Computed values

cubic TaCoIrZn (space group F-43m) by r²SCAN -> average QTAIM atomic volume of Ta 12.7 Å^3, average QTAIM atomic volume of Co 12.3 Å^3, average QTAIM atomic volume of Ir 20.3 Å^3, average QTAIM atomic volume of Zn 11.0 Å^3
Fe3Nb(PO4)6 (space group R3) by r2SCAN+U -> average QTAIM atomic volume of Fe 7.3 Å^3, average QTAIM atomic volume of Nb 8.8 Å^3, average QTAIM atomic volume of P 2.8 Å^3, average QTAIM atomic volume of O 16.3 Å^3